DFT results

| Compound | Space group | Case | Theory | Remark | Result |
|---|---|---|---|---|---|
| monoclinic Nb₄Li₂O₁₁ | C2/m | at 12 GPa | r2SCAN+D3(BJ) | - | volume 11 Å³ per atom |
| orthorhombic Zr₂HfPb₃O₉ | Cmmm | - | r2SCAN | - | volume 14 Å³ per atom |
| monoclinic Sn₄Cu₃Au | C2/m | -0.8% biaxial strain parallel to (001) | PBEsol | - | density of states within about 0.2 eV of the Fermi level 0.312 states/eV per atom; energy relative to the unstrained cell 1.219 meV/atom; mean in-plane stress, positive in tension -1.255 GPa |
| orthorhombic ZrGeO₄ | Cmmm | - | HSE06@PBE | - | calculated smallest direct gap 3.227 eV |
| tetragonal Ni₆PtCo | P4/mmm | - | SevenNet-l3i5 (machine-learned potential) | - | shear modulus (Hill average) 81.68 GPa; Young's modulus (Hill average) 219.4 GPa; elastic constant C11 302.7 GPa; elastic constant C12 195.6 GPa; elastic constant C13 199.5 GPa; elastic constant C33 301.2 GPa |
| Ge2HfSiN4O2 | P1 | -1% uniaxial strain along [010] | PBE | - | longest distance from Ge to its first shell of neighbours 1.883 Å; mean transverse strain 0.293 % |
| tetragonal Ga₂Sc₂Li | P4/mbm | +1.2% biaxial strain parallel to (100) | r2SCAN | - | density of states within about 0.2 eV of the Fermi level 0.691 states/eV per atom; energy relative to the unstrained cell 1.966 meV/atom; mean in-plane stress, positive in tension 1.458 GPa |
| La2Ba2CuO6 | I4/mmm | - | PBE | doubtful | density of states within about 0.4 eV of the Fermi level 0.095 states/eV per atom |